Computed values

| compound | space group | system | functional | remark | E_surf [J m⁻²] |
|---|---|---|---|---|---|
| ScPd6Ga2 | C2/m | (110) face, 7.7 Å thin film | PET-OMAD-S (machine-learned potential) | - | 1.40 |
| Ti4Mo3 | C2/m | (110) face, 8.0 Å thin film | HSE06 | doubtful: it includes the strain energy of another functional's geometry | 2.38 |
| ScZr2Co | Pnma | (001) face, 8.5 Å thin film | PET-OMAD-S (machine-learned potential) | - | 1.63 |
| IrRhZnAl | F-43m | (110) face, 10.5 Å thin film | PBEsol | - | 2.27 |
| Ta5Ru | C2/m | (100) face, 14.5 Å thin film | PBEsol | - | 3.42 |
| BaSrSi | Pnma | (100) face, 8.4 Å thin film | LDA | doubtful: it includes the strain energy of another functional's geometry | 0.79 |
| IrAg2Zn8 | Immm | (001) face, 11.3 Å thin film | PET-MAD-S 1.6 (machine-learned potential) | - | 1.03 |
| BaLaAl2Ge2 | P-3m1 | (11-20) face, 8.6 Å thin film | PBEsol | - | 0.94 |
| Al5PAsSb3 | Imm2 | (010) face, 8.4 Å thin film | r²SCAN | - | 0.69 |
| FeCoNi3 | Cmcm | (110) surface, 13.8 Å film | EAM (force field) | - | 2.03 |
| AgMnO4 | P21/c | (010) surface, 12.5 Å film | HSE06 | - | 0.13 |
| Ti3AgS6 | R-3 | (11-20) face, 5.8 Å thin film | r2SCAN+D3(BJ)-ATM | - | 0.73 |